Simulation summary

According to DFT-r2SCAN, rhombohedral Ta5Ru3 (space group R-3m) has a density of 15.53 g/cm³, an energy above competing phases of 18 meV/atom, a cohesive energy of 7.69 eV/atom and a states at Fermi level of 0.42 per eV per atom.
According to DFT-r2SCAN, rhombohedral Zr2Co2GeTe (space group R3m) has a density of 7.89 g/cm³, an energy above competing phases of -14 meV/atom and a cohesive energy of 5.21 eV/atom.
According to r²SCAN+U, monoclinic Rb4FeCrO8 (space group Cm) has a density of 3.67 g/cm³ and an energy above competing phases of 54 meV/atom.
At the DFT-r2SCAN level, rhombohedral Mg3Al4C4Se (space group R-3m) shows a density of 3.37 g/cm³, an energy above competing phases of 63 meV/atom and a cohesive energy of 4.71 eV/atom.
At the DFT-r2SCAN level, tetragonal AlTi3Mo2N3 (space group P4/mmm) shows a density of 6.43 g/cm³, an energy above competing phases of 192 meV/atom, a cohesive energy of 6.00 eV/atom and a states at Fermi level of 0.44 per eV per atom.
According to DFT-r2SCAN, hexagonal LiSm3SnSe3S4 (space group P63) has a density of 5.64 g/cm³ and an energy above competing phases of 26 meV/atom.
According to DFT-r2SCAN, rhombohedral Hf2ZrTiN4 (space group R-3m) has a density of 10.21 g/cm³, an energy above competing phases of 52 meV/atom, a cohesive energy of 7.18 eV/atom and a states at Fermi level of 0.33 per eV per atom.
According to DFT-r2SCAN, ScIn6S8 (space group Fm-3m) has a density of 4.86 g/cm³, an energy above competing phases of 117 meV/atom, a cohesive energy of 3.64 eV/atom and a states at Fermi level of 0.35 per eV per atom.